DD-PBE0 on HSE06 geometries gives the Sc–vacancy complex (Sc_Zr–Va_O) in monoclinic zirconia in P2_1/c (charge +2, spin 1/2, on the O site with 3 Zr at a mean 2.09 Å, about C1 symmetry, nucleus: Zr with 7 O at 2.03 to 2.27 Å, 2.22 Å from the atom with the most spin) (remark: the isotropic part is numerically unsure by about 3 MHz; the isotropic part lacks core polarization) an isotropic ⁹¹Zr HFCC of 5.80 MHz.
PBEsol ΔSCF on r2SCAN geometries gives the Y–Zr complex (Y_La–Zr_La) in A-type lanthanum oxide (charge -1, atom: Y with 6 O at 2.21 to 2.45 Å, part of the defect) (remark: such values missed their lab check, which had only other elements) an Y 3d core-level shift with respect to Y_La in the 0 charge state of -0.51 eV.
r2SCAN ΔSCF gives an N atom (bonded to 6 Ti at 1.97 to 2.46 Å; 2.1 Å from the defect's centre; 4.0 Å into the electrode from the electrode's other outer plane) at interstitial O (3.2 Å into the electrode from the electrode's outer plane) in a stack of TiN(001)/amorphous HfO2/TiN(001) (remark: atoms' shifts narrowly missed their lab check; one small model of the interface; the stack has a lower, rebuilt form) a N 1s core-electron binding energy (CEBE) from the Fermi level, with one-line calibration to experiment of 396.37 eV and a N 1s binding energy shift with respect to the average peak position within the electrode without the defect of -0.76 eV.
r2SCAN+rVV10 predicts that an isolated Mn adatom at the A-type step (square microfacet) of Pt(111) (remark: this method missed its lab check on metal adatoms; the slab's magnetism may be an artefact) has an adsorption energy at the base of the step, with respect to an isolated atom (negative means binding) of -5.145 eV.
CCSD(T)//ωB97X-D3(BJ) gives the gas-phase abstraction Ta(CH3)3Cl2 + Br → Ta(CH2)(CH3)2Cl2 + HBr (remark: the same calculation in ωB97M-V missed its lab check on transition metals' reaction enthalpies) an enthalpy of reaction at 298 K of 42.2 kJ/mol.
PBEsol gives the band of the bend of CH bonded to two C and Ir (mixed with the C-C stretch of CH bonded to two C and Ir; the 5th highest in wavenumber of 6 such; 4 modes per cell) at the reacting site after the step RuCp2 → Ru(C5H5)* + C5H5* on Ir(111) with a (2×2) O adlayer at quarter-monolayer coverage in fcc hollows (1.0 nm² per periodic cell) (remark: not checked against measurements; the product may have lower forms) an infrared intensity per cell for polarization perpendicular to the surface of 0.1 km/mol.
HSE06 on r2SCAN geometries gives a Zn atom (bonded to 4 O; 3.98 Å from the defect) at an O vacancy holding two H (charge 0; as two H on metals; the missing O was bonded to 1 Ga and 3 Zn; nearest metals Zn at 1.6 Å, Ga at 2.0 Å, Zn at 2.2 Å, Zn at 2.3 Å and Ga at 3.3 Å) in a-Ga-Zn-O (cation ratio Ga:Zn = 1:5) (remark: such values missed their lab check; a learned potential made the glass) a ⁶⁷Zn NQCC (C_Q) of 27.4 MHz.
PBEsol ΔSCF on r2SCAN+rVV10 geometries predicts that a C atom (in C6H18N3Sn; bonded to 3 H and N; one of 6 alike) of the adsorbed product of the step O-H* + Sn(NMe2)4 → O-Sn(NMe2)3* + HNMe2 on hydroxylated wurtzite ZnO(10-10), with 3.0 terminal OH, 3.0 bridging OH and 3.0 H2O per nm² (coverage 0.75 per nm²) (remark: its lab check passed, but had no case like this; the product may have lower forms) has a C 1s binding energy (referenced to the vacuum level of the adsorbate-free surface, calibrated to one measured line) of 290.13 eV.
rev-vdW-DF2 gives Hf on Mo's site beside O on S's site in free-standing monolayer 2H-MoS2 (remark: not checked against measurements) an E_bind (isolated defects minus complex) for neutral defects of 0.59 eV.
LC-ωPBE-D3(BJ)/SMD//B3LYP-D4 gives aqueous Si-O scission with HF as the etching species (Si(OH)2F-OSiH3 cluster for SiO2) (with 2 extra explicit water molecules and 1 M etchant, via an associative route) (remark: this method missed its lab check) a G_rel of the product complex (25 °C, reference: infinitely separated reactants) of 18.1 kJ/mol.
PBE0-D3(BJ)/SMD//B3LYP-D4 predicts that aqueous W-O scission with H3PO4 as the etching species (WO2(OH)-OWO2OH cluster for WO3) (3 additional explicit waters, etchant concentration 1 mol/L, via initial coordination of the entering group to the metal) (remark: this method missed its lab check; the change with temperature is unreliable; the metal has fewer neighbors than in many solids, so may react far more easily than its film; the metal may hold too few waters; ωB97M-V's barriers on metals are below measured ones; forms with a further bridge, which can be much lower, were left out) has a log10 of the Eyring rate constant per bond (s⁻¹) at 80 °C and 1 M etchant of 5.9 and a log10 of the Eyring rate constant per bond (s⁻¹) at 160 °C and 1 M etchant of 7.0.
DD-PBE0 on HSE06 geometries gives the In–vacancy complex (In_Ge–Va_Ge) in diamond-cubic germanium in Fd-3m (at the measured lattice, charge 0, spin 1/2, about C2h symmetry, nucleus: Ge with 4 Ge at 2.45 to 2.46 Å, 6.34 Å from the atom with the most spin, mean of 2 alike) (remark: probably depends on the cell's size; sensitive to the k-mesh) a ∫(ρ↑ − ρ↓) dV over the atom's Voronoi cell of 0.005 electrons.